Simulation summary

B2GP-PLYP-D3(BJ)//ωB97X-D3(BJ) gives gaseous La(SH)2⁻ (singlet, anion of: bis(sulfanyl)lanthanum) (remark: a ground state's spin is unsure) a triplet energy relative to the singlet (without ZPE) of 0.40 eV.
B2GP-PLYP-D3(BJ)//ωB97X-D3(BJ) predicts that gaseous Mo(MeCp)(CO)2⁻ (singlet, anion of: dicarbonyl(methylcyclopentadienyl)molybdenum) has a triplet energy relative to the singlet (without ZPE) of 0.43 eV.
B2GP-PLYP-D3(BJ)//ωB97X-D3(BJ) gives gaseous MnMe(CO)3 (name: tricarbonyl(methyl)manganese) (remark: a ground state's spin is unsure) a triplet energy relative to the singlet (without ZPE) of 0.86 eV and an electronic energy difference E(quintet) − E(singlet) of 1.54 eV.
B2GP-PLYP-D3(BJ)//ωB97X-D3(BJ) predicts that gaseous HfCp2F⁻ (singlet, anion of: bis(cyclopentadienyl)fluorohafnium) has a triplet energy relative to the singlet (without ZPE) of 0.78 eV.
ωB97M-V//ωB97X-D3(BJ) gives gaseous HfCl2I⁻ (singlet, anion of: dichloroiodohafnium) a triplet energy relative to the singlet (without ZPE) of 0.30 eV.
ωB97M-V//ωB97X-D3(BJ) predicts that gaseous HfCp2Cl⁻ (singlet, anion of: chlorobis(cyclopentadienyl)hafnium) has a triplet energy relative to the singlet (without ZPE) of 0.24 eV.
B2GP-PLYP-D3(BJ)//ωB97X-D3(BJ) predicts that gaseous IrMeCl3⁺ (singlet, cation of: trichloro(methyl)iridium) has a triplet energy relative to the singlet (without ZPE) of 0.43 eV.
r2SCAN-D4//ωB97X-D3(BJ) gives gaseous TaCl3(OH)⁻ (singlet, anion of: trichloro(hydroxo)tantalum) a triplet energy relative to the singlet (without ZPE) of 0.15 eV.
r2SCAN-D4//ωB97X-D3(BJ) predicts that gaseous YMe2⁻ (singlet, anion of: dimethylyttrium) has a triplet energy relative to the singlet (without ZPE) of 0.29 eV.
B2GP-PLYP-D3(BJ)//ωB97X-D3(BJ) gives gaseous Mg(thd)⁻ (singlet, anion of: (2,2,6,6-tetramethyl-3,5-heptanedionato)magnesium) a triplet energy relative to the singlet (without ZPE) of 0.38 eV.
r2SCAN-D4//ωB97X-D3(BJ) predicts that gaseous MoCp(CO)(NO) (name: carbonyl(cyclopentadienyl)(nitrosyl)molybdenum) has a triplet energy relative to the singlet (without ZPE) of 0.22 eV.
PBE0-D3(BJ)//ωB97X-D3(BJ) gives gaseous TaFCl3⁻ (singlet, anion of: trichlorofluorotantalum) a triplet energy relative to the singlet (without ZPE) of 0.14 eV.
r2SCAN-D4//ωB97X-D3(BJ) gives gaseous Mo(EtCp)(CO)(NO) (name: carbonyl(ethylcyclopentadienyl)(nitrosyl)molybdenum) a triplet energy relative to the singlet (without ZPE) of 0.26 eV.
ωB97M-V//ωB97X-D3(BJ) predicts that gaseous Rh(O2CH)2⁺ (singlet, cation of: bis(formato)rhodium) (remark: a ground state's spin is unsure) has a triplet energy relative to the singlet (without ZPE) of 0.05 eV.
ωB97M-V//ωB97X-D3(BJ) gives gaseous RhI4⁻ (singlet, anion of: rhodium tetraiodide) (remark: a ground state's spin is unsure) a triplet energy relative to the singlet (without ZPE) of 0.07 eV.
B2GP-PLYP-D3(BJ)//ωB97X-D3(BJ) gives gaseous Zr(NEt2)2 (name: bis(diethylamido)zirconium) (remark: a ground state's spin is unsure) a triplet energy relative to the singlet (without ZPE) of 0.04 eV.
B2GP-PLYP-D3(BJ)//ωB97X-D3(BJ) predicts that gaseous ScH2⁻ (singlet, anion of: scandium dihydride) has a triplet energy relative to the singlet (without ZPE) of 0.16 eV.
r2SCAN-D4//ωB97X-D3(BJ) gives gaseous TaCl2(OMe) (name: dichloro(methoxo)tantalum) a triplet energy relative to the singlet (without ZPE) of 0.08 eV.
ωB97M-V//ωB97X-D3(BJ) predicts that gaseous AlMe2(AsH3)⁻ (singlet, anion of: (arsine)dimethylaluminium) has a triplet energy relative to the singlet (without ZPE) of 0.42 eV.
r2SCAN-D4//ωB97X-D3(BJ) predicts that gaseous Mo(iPrCp)2H⁺ (singlet, rearranged, cation of: hydridobis(isopropylcyclopentadienyl)molybdenum) (remark: a ground state's spin is unsure) has a triplet energy relative to the singlet (without ZPE) of 0.00 eV.
PBE0-D3(BJ)//ωB97X-D3(BJ) gives gaseous TaCl2(NH2) (name: amidodichlorotantalum) (remark: a ground state's spin is unsure) a triplet energy relative to the singlet (without ZPE) of -0.06 eV.
ωB97M-V//ωB97X-D3(BJ) predicts that gaseous HfCpCl (name: chloro(cyclopentadienyl)hafnium) (remark: a ground state's spin is unsure; spin-contaminated) has a triplet energy relative to the singlet (without ZPE) of 0.25 eV.
ωB97M-V//ωB97X-D3(BJ) gives gaseous RhBr4⁺ (singlet, cation of: rhodium tetrabromide) a triplet energy relative to the singlet (without ZPE) of 0.19 eV and an electronic energy difference E(quintet) − E(singlet) of 0.42 eV.
B2GP-PLYP-D3(BJ)//ωB97X-D3(BJ) gives gaseous Zn(EtCp)⁺ (singlet, cation of: (ethylcyclopentadienyl)zinc) a triplet energy relative to the singlet (without ZPE) of 0.33 eV.
ωB97M-V//ωB97X-D3(BJ) predicts that gaseous VCl3(SMe)⁺ (singlet, cation of: trichloro(methanethiolato)vanadium) has a triplet energy relative to the singlet (without ZPE) of 0.47 eV.
ωB97M-V//ωB97X-D3(BJ) gives gaseous SeOF⁻ (singlet, anion of: fluorooxoselenium) a triplet energy relative to the singlet (without ZPE) of 0.38 eV.
ωB97M-V//ωB97X-D3(BJ) predicts that gaseous LaH (name: lanthanum monohydride) (remark: spin-contaminated) has a triplet energy relative to the singlet (without ZPE) of 0.20 eV.
B2GP-PLYP-D3(BJ)//ωB97X-D3(BJ) predicts that gaseous CHBr (name: bromomethylene) (remark: a ground state's spin is unsure) has a triplet energy relative to the singlet (without ZPE) of 0.11 eV.
r2SCAN-D4//ωB97X-D3(BJ) gives gaseous Ir(OH)2⁺ (singlet, cation of: dihydroxoiridium) a triplet energy relative to the singlet (without ZPE) of 0.28 eV and an electronic energy difference E(quintet) − E(singlet) of 0.52 eV.
r2SCAN-D4//ωB97X-D3(BJ) predicts that gaseous Hf(EtCp)(NMe2) (name: (dimethylamido)(ethylcyclopentadienyl)hafnium) has a triplet energy relative to the singlet (without ZPE) of -0.01 eV.
PBE0-D3(BJ)//ωB97X-D3(BJ) gives gaseous Ir(iPr-amd) (name: (N,N'-diisopropylacetamidinato)iridium) a triplet energy relative to the singlet (without ZPE) of 0.28 eV.
ωB97M-V//ωB97X-D3(BJ) gives gaseous Co(NO) (name: nitrosylcobalt) (remark: the triplet is spin-contaminated, so the true gap may differ much; a ground state's spin is unsure; spin-contaminated; lacks the spin-orbit correction) a triplet energy relative to the singlet (without ZPE) of 0.31 eV.